When the reaction Co(CO)4(g) + 6 SiH2Cl2(g) → CoSi2(s) + 4 SiHCl3(g) + 4 CO(g) + 4 H2(g) is calculated with optB88-vdW//rev-vdW-DF2 (remark: this method missed its lab check, putting depositions too far uphill), the ΔE_elec of reaction is 0.73 eV, the Gibbs free energy of reaction at 200 °C and 1 bar partial pressure of each gas is -2.16 eV, the Gibbs free energy of reaction at 300 °C and 1 bar partial pressure of each gas is -2.68 eV and the Gibbs free energy of reaction at 400 °C and 1 bar partial pressure of each gas is -3.22 eV.